First-principles data

At the MACE-MPA-0 (machine-learned potential) level, Ti₃HfC₃ (#63) (remark: without LO-TO splitting) shows a top optical phonon of 647 cm-1.
At the PET-MAD-S 1.6 (machine-learned potential) level, Au6In2Ag (C2/m) (remark: without LO-TO splitting) shows a top optical phonon of 124 cm-1.
According to GGA-PBEsol, K₃AsP₂ (#15) (remark: without LO-TO splitting) has a top optical phonon of 400 cm-1.
According to MACE-MPA-0 (machine-learned potential), Ba₅P₂OSe (#123) (remark: without LO-TO splitting) has a top optical phonon of 279 cm-1.
According to MACE-MPA-0 (machine-learned potential), PbMg₂O₃ (#71) (remark: without LO-TO splitting) has a top optical phonon of 485 cm-1.
According to MACE-MPA-0 (machine-learned potential), Cs4Li2PBi (Amm2) (remark: without LO-TO splitting) has a top optical phonon of 481 cm-1.
According to MACE-MPA-0 (machine-learned potential), CsNaLaRuO6 (F-43m) (remark: without LO-TO splitting) has a top optical phonon of 706 cm-1.
According to HSE, PtIr₂Si₂ (#164) (remark: without LO-TO splitting) has a top optical phonon of 376 cm-1.
At the GGA-PBEsol level, Nb4Ag (I4/m) (remark: without LO-TO splitting) shows a top optical phonon of 213 cm-1.
At the r²SCAN level, AgC₅N₆H₃ (#14) (uniaxial strain ε = +2.4% along [001]) (remark: without LO-TO splitting) shows a top optical phonon of 3189 cm-1.
At the SevenNet-0+D3(BJ) (machine-learned potential) level, BeCd₂SeTe₂ (#44) (remark: without LO-TO splitting) shows a top optical phonon of 441 cm-1.
According to rVV10, C10F8 (P21/c) (remark: without LO-TO splitting) has a top optical phonon of 1627 cm-1.